According to PBEsol, tetragonal MgB₂S₄ (space group I4/m, no. 87) has a bulk modulus of 40 GPa.
At the MS0 level, trigonal ordered Sc₀.₅Al₀.₅N (space group P3m1, no. 156) (-2.4% (0001) biaxial strain) shows a theoretical band gap of 3.3 eV.
At the PET-OMAD-S (machine-learned potential) level, tetragonal AgZnVS₄ (space group I-4, no. 82) shows a shear modulus (Hill average) of 12.29 GPa, a Young's modulus (Hill average) of 32.46 GPa, an elastic constant C11 of 40.22 GPa, an elastic constant C12 of 18.01 GPa, an elastic constant C13 of 27.07 GPa and an elastic constant C33 of 57.85 GPa.
At the PBEsol level, hexagonal Pt₃Rh (space group P-6m2, no. 187) (in the Pt₃Au lattice) shows a Drude plasma energy (along c) of 4.477 eV, a resistivity times mean free path, ρλ (mean over directions) of 5.263 10⁻¹⁶ Ω m², a resistivity times mean free path, ρλ (in the basal plane) of 4.257 10⁻¹⁶ Ω m² and a resistivity times mean free path, ρλ (along c) of 9.984 10⁻¹⁶ Ω m².
At the HSE06 level, Pb3Zn3Se5Te (space group P3m1) shows a volume of 31 Å³/atom.
At the HSE06 level, tetragonal In₂Ga₅As₇ (space group I-4m2, no. 119) shows a theoretical smallest direct gap of 0.933 eV.
According to MACE-MPA-0 (machine-learned potential), cubic double perovskite Ba₂BiTaO₆ has a lowest optical phonon at the zone centre (negative if imaginary) of -131.1 cm⁻¹.
According to LAK, trigonal Ba₂BO₃Cl (space group P-3m1, no. 164) (remark: doubtful: it includes the strain energy of another functional's geometry) has an energy of formation of -3.1 eV/atom.
At the HISS level, FeIn3 (space group P42/mnm) (remark: doubtful: a missing or small moment may come from starting with too little spin, or none) shows a theoretical smallest direct gap of 0.692 eV.
At the PET-OMat-S (machine-learned potential) level, B5N4As (space group Imm2) shows a volume of 7 Å³/atom.
According to PET-MAD-S 1.6 (machine-learned potential), C11b Zr₂Pd ([110], [001] shear strain component = +3%) has a lowest optical phonon at the zone centre (negative if imaginary) of 104.9 cm⁻¹.
At the HSE06 level, hexagonal BaAuSi (space group P6₃/mmc, no. 194) shows an energy of formation of -0.6 eV/atom.
According to PBEsol, BaPbSSe (space group R3m) has an energy of formation of -1.3 eV/atom.
At the HSE06 level, YLiGa (space group P63/mmc) (at 4 GPa) shows a lowest optical phonon at the zone centre (negative if imaginary) of 79.38 cm⁻¹.
At the r2SCAN+rVV10 level, tetragonal CoNi₂Ga (space group P4/mmm, no. 123) (under uniaxial strain of -3% in the [001] direction, other dimensions fixed) shows a density of states within about 0.2 eV of the Fermi level of 0.575 states/eV per atom, a mean Fermi velocity of 2.935 10⁵ m/s, a spin polarisation near the Fermi level of -64.41 %, a largest spin moment on one atom of 1.763 μB, an energy relative to the unstrained cell of 9.047 meV/atom and a uniaxial stress, positive in tension of -8.825 GPa.
At the PET-OMat-S (machine-learned potential) level, Pd3Au (space group I4/mmm) (-0.75% biaxial strain in the (100) plane) shows a lowest optical phonon at the zone centre (negative if imaginary) of 117.4 cm⁻¹.